Mg2Hg2S3Te in Pmmm, No. 47; PET-OMat-S (machine-learned potential); formation energy: -0.54 eV per atom
ReNi7 in P-6m2, No. 187; hybrid DFT (HSE06) (remark: doubtful: it includes the strain energy of another functional's geometry); formation energy: 0.23 eV per atom
PdNiSn in P-62m, No. 189; DFT-PBEsol; formation energy: -0.33 eV per atom
Mg2HgS2Te in Imm2, No. 44; MACE-MPA-0 (machine-learned potential); formation energy: -0.88 eV per atom